DFT results

Formula; Symmetry; System; Functional; Remark; Result; lab value
Ru3RhAl4; Cmmm; -; BEEF-vdW; -; atomic volume 13.6 Å³/atom; -
trigonal Al3Ga2InSb6; #156; under biaxial strain of +2% in the (11-20) plane; PBEsol; -; atomic volume 30.7 Å³/atom; -
L12 Pd3V; -; uniaxial [111] strain of +1.5%; PBEsol; not the ground state; lowest zone-centre optic mode frequency (negative when imaginary) 134.5 cm⁻¹; -
tetragonal LaSb2O4Br; #123; -; CAM-B3LYP; -; atomic volume 17.7 Å³/atom; -
beta-cristobalite SiO2; #122; under biaxial strain of +4.5% in the (110) plane; HSE06; -; "lattice parameter a 5.112 angstrom; cell length c 7.657 angstrom; theoretical density 1.997 g/cm³; mean nearest-neighbour (NN) spacing 1.613 angstrom; smallest first-neighbour distance of oxygen 1.613 angstrom; d_max from O to its first coordination shell 1.613 angstrom"; "unstrained SiO2 (α-tridymite): density = 2.27 g/cm³ (298 K); unstrained SiO2 (β-cristobalite, I-42d): a = 5.07, c = 7.17 Å"
rhombohedral Ni3CoTa2; #166; -; r2SCAN-L; -; formation energy per atom -0.21 eV per atom; -
NbInO2; R-3m; -; vdW-DF-C09; -; atomic volume 14.2 Å³/atom; -
tetragonal Ru2VZr; #123; -; r²SCAN; -; "mean density of states in a window of roughly ±0.2 eV centred on E_F 0.917 states/eV per atom; Fermi velocity averaged over the Fermi surface 3.403 10⁵ m/s; spin polarization near the Fermi level 72.90 %; max. atomic spin moment m_s 1.319 Bohr magnetons"; -
AgIn2NiBiSb; C2; at 4 GPa; PBEsol; without LO-TO splitting; highest-frequency Γ mode without LO–TO splitting 184 cm⁻¹; -
trigonal Bi2Ca3; #164; -; HSE06; doubtful: it relaxed to a cell whose proportions differ from the given one's by over 8%; formation energy per atom -0.98 eV per atom; formation enthalpy = -448 kJ/mol, or -0.928 eV/atom (La2O3 type (D5_2), 298 K)
orthorhombic Pt3Ir3Nb2; #69; -; MACE-MPA-0 (machine-learned potential); -; "polycrystalline transverse sound velocity 2.877 km s⁻¹; θ_D from elastic constants 383.8 K"; -
cubic AgRh; #221; -; optB88-vdW; -; net magnetization 0.54 μ_B/atom; -
rhombohedral AuSr2N; #160; -; PBEsol; -; formation energy per atom -0.63 eV per atom; -
rhombohedral Cd4SSeTe2; #160; -; PBEsol; -; atomic volume 30.1 Å³/atom; -
trigonal HfLi2Cl6; #162; -; rVV10; -; lowest zone-centre optic mode frequency (negative when imaginary) 81.18 cm⁻¹; -
hexagonal CaLiP; #189; -; SCAN; doubtful: it includes the strain energy of another functional's geometry; formation energy per atom -1.18 eV per atom; -